First-principles data

Calculations on CrO12W3 (I4mm, tetragonal) (lattice parameters set to W3MoO12 values) with r2SCAN yield a R(589 nm) of 27.93 %, an index of refraction at 589 nm of 2.671, an index of refraction at 193 nm of 1.027 and a k (193 nm) of 1.563. With PBEsol, we obtain for Co2GeSiSr2 (P4mm, tetragonal) a R(589 nm) of 41.76 %, an index of refraction at 589 nm of 2.130, a k (589 nm) of 2.198, an index of refraction at 193 nm of 1.461 and a k (193 nm) of 1.290. Calculations on Cd5Pd4 (C2/m, monoclinic) with PBEsol yield a R(589 nm) of 64.94 %, an index of refraction at 589 nm of 1.316, a k (589 nm) of 3.107, an index of refraction at 193 nm of 1.034 and a k (193 nm) of 1.648. With r2SCAN, we obtain for Cr2N4TiV (Pmmm, orthorhombic) (pressure: 2 GPa) a R(589 nm) of 39.96 %, an index of refraction at 589 nm of 2.131, a k (589 nm) of 2.096, an index of refraction at 193 nm of 2.196 and a k (193 nm) of 1.779. Calculations on C2Ge3Si3 (Pmm2, orthorhombic) (under uniaxial strain of -3.6% in the [001] direction) with PBEsol yield a R(589 nm) of 37.89 %, an index of refraction at 589 nm of 4.099, a k (589 nm) of 0.632, an index of refraction at 193 nm of 1.245 and a k (193 nm) of 2.894. Calculations on Cu3Mg (Pmmn, orthorhombic) with r2SCAN yield a R(589 nm) of 82.29 %, a k (589 nm) of 4.172, an index of refraction at 193 nm of 0.797 and a k (193 nm) of 1.531. With MVS, we obtain for GePbV6 (Pm-3, cubic) (pressure: 6 GPa) a R(589 nm) of 60.93 %, an index of refraction at 589 nm of 3.356, a k (589 nm) of 3.922, an index of refraction at 193 nm of 1.784 and a k (193 nm) of 2.018. With LDA, we obtain for CoGa2SrZn (P4/mmm, tetragonal) a R(589 nm) of 50.96 %, an index of refraction at 589 nm of 4.098, a k (589 nm) of 2.727, an index of refraction at 193 nm of 1.074 and a k (193 nm) of 1.961. Calculations on AlPd3 (I4/mmm, tetragonal) with r2SCAN+rVV10 yield a R(589 nm) of 61.23 %, an index of refraction at 589 nm of 2.841, a k (589 nm) of 3.815, an index of refraction at 193 nm of 1.480 and a k (193 nm) of 1.465. Calculations on Al3As7B2In2 (R3m, rhombohedral) (under biaxial strain of -2% in the (0001) plane) with r2SCAN yield a R(589 nm) of 32.38 %, an index of refraction at 589 nm of 3.595, a k (589 nm) of 0.390, an index of refraction at 193 nm of 1.427 and a k (193 nm) of 2.758. With HSE06, we obtain for LaScAl2O6 (P-3m1) (+1% uniaxial strain along [11-20]) a R(589 nm) of 9.988 %, an index of refraction at 589 nm of 1.924, a k (589 nm) of 0.000, an index of refraction at 193 nm of 2.512 and a k (193 nm) of 0.437. Calculations on Au3Lu2Y (P4/mmm, tetragonal) with WC yield a R(589 nm) of 49.44 %, an index of refraction at 589 nm of 1.472, an index of refraction at 193 nm of 1.745 and a k (193 nm) of 2.029. Calculations on Al2B3N3P2 (I-4m2, tetragonal) with PBEsol yield a R(589 nm) of 20.86 %, an index of refraction at 589 nm of 2.065, a k (589 nm) of 1.021, an index of refraction at 193 nm of 2.025 and a k (193 nm) of 2.193. With r2SCAN+rVV10, we obtain for GeS3 (P21/m, monoclinic) (pressure: 1.5 GPa) a R(589 nm) of 49.50 %, an index of refraction at 589 nm of 3.049, a k (589 nm) of 2.785, an index of refraction at 193 nm of 1.635 and a k (193 nm) of 1.674. As measured, GeS3 (amorphous) at ambient pressure has a refractive index of 2.113 (at 589 nm). With OFR2, we obtain for rutile-type ruthenia ([100], [001] shear strain component = +2.25%) a R(589 nm) of 43.35 %, an index of refraction at 589 nm of 0.635, a k (589 nm) of 1.345, an index of refraction at 193 nm of 2.253 and a k (193 nm) of 1.323. Calculations on MoSe4Sn (Cm, monoclinic) with MVS yield a R(589 nm) of 40.08 %, an index of refraction at 589 nm of 2.762, a k (589 nm) of 2.070, an index of refraction at 193 nm of 1.981 and a k (193 nm) of 2.415. Calculations on Zr2GeAsTe2 (P-4m2) with r2SCAN+D3(BJ) yield a R(589 nm) of 47.95 %, an index of refraction at 589 nm of 4.161, a k (589 nm) of 2.311, an index of refraction at 193 nm of 1.519 and a k (193 nm) of 2.550. Calculations on CdO6Sc2Sn (R3, rhombohedral) with HSE06+BSE yield a R(589 nm) of 14.22 % and an index of refraction at 589 nm of 2.211. Calculations on MgSe2Te2Zn3 (Cmmm, orthorhombic) with BEEF-vdW yield a R(589 nm) of 40.78 %, an index of refraction at 589 nm of 4.239, a k (589 nm) of 1.091, an index of refraction at 193 nm of 1.411 and a k (193 nm) of 1.744. Calculations on GeSbTe2Zr2 (P-4m2, tetragonal) with rSCAN yield a R(589 nm) of 49.73 %, an index of refraction at 589 nm of 4.199, a k (589 nm) of 2.526, an index of refraction at 193 nm of 1.210 and a k (193 nm) of 2.552. With PBEsol, we obtain for CoCuLaP2 (I-4m2, tetragonal) a R(589 nm) of 43.30 %, an index of refraction at 589 nm of 2.750, a k (589 nm) of 2.310, an index of refraction at 193 nm of 1.960 and a k (193 nm) of 2.102. With r2SCAN+rVV10, we obtain for PtSe6SnTi (P3m1, trigonal) a R(589 nm) of 44.34 %, an index of refraction at 589 nm of 3.737, a k (589 nm) of 2.101, an index of refraction at 193 nm of 2.299 and a k (193 nm) of 2.063. With MGGAC, we obtain for C6Si3TaTi2 (P3m1, trigonal) a R(589 nm) of 32.19 %, an index of refraction at 589 nm of 3.524, a k (589 nm) of 0.568, an index of refraction at 193 nm of 1.875 and a k (193 nm) of 1.916. Calculations on Mg4Te5Zn (R-3m, rhombohedral) with N12 yield a R(589 nm) of 37.86 %, an index of refraction at 589 nm of 4.122, a k (589 nm) of 0.543, an index of refraction at 193 nm of 1.116 and a k (193 nm) of 2.610. Calculations on SnGe5Se5Te (P2/m) (at 3 GPa) with PBEsol yield a R(589 nm) of 77.05 %, an index of refraction at 589 nm of 3.550, a k (589 nm) of 6.416, an index of refraction at 193 nm of 1.468 and a k (193 nm) of 1.834. Calculations on B3InNP3 (Pm, monoclinic) (pressure: 3 GPa) with PBEsol yield a R(589 nm) of 38.00 %, an index of refraction at 193 nm of 1.583 and a k (193 nm) of 2.287. Calculations on AgBaO4Sb (P-42c, tetragonal) with r2SCAN yield a R(589 nm) of 10.09 %, an index of refraction at 589 nm of 1.927, a k (589 nm) of 0.077, an index of refraction at 193 nm of 1.859 and a k (193 nm) of 0.438. With MS1, we obtain for Cu4Ge4La3 (I-43m, cubic) a R(589 nm) of 60.28 %, an index of refraction at 589 nm of 2.998, a k (589 nm) of 3.770, an index of refraction at 193 nm of 0.958 and a k (193 nm) of 2.091. With r2SCAN+rVV10, we obtain for rhombohedral graphite (carbon) (under uniaxial strain of +1% in the [11-20] direction) a R(589 nm) of 27.39 %, an index of refraction at 589 nm of 2.526, a k (589 nm) of 1.218, an index of refraction at 193 nm of 0.847 and a k (193 nm) of 0.602. Measurements on unstrained C (phase not stated) find a refractive index of 2.42 (at 589 nm, coordination 4). With revTPSS, we obtain for GaIn3P3Sb (Cm, monoclinic) a R(589 nm) of 39.10 %, an index of refraction at 589 nm of 4.059, a k (589 nm) of 1.033, an index of refraction at 193 nm of 1.010 and a k (193 nm) of 2.389. With r2SCAN, we obtain for NiRu7 (P-6m2) (-1.5% biaxial strain in the (10-10) plane, other dimensions held) a R(589 nm) of 68.87 %, an index of refraction at 589 nm of 4.941, a k (589 nm) of 5.310, an index of refraction at 193 nm of 0.800 and a k (193 nm) of 2.733. With r2SCAN, we obtain for B3 zinc monoxide ([110], [001] shear strain component = +3.38%) a R(589 nm) of 12.97 %, an index of refraction at 589 nm of 2.055, a k (589 nm) of 0.334, an index of refraction at 193 nm of 2.006 and a k (193 nm) of 0.389. In experiments on unstrained ZnO (P63mc), the refractive index is 2.1 (at 450 nm).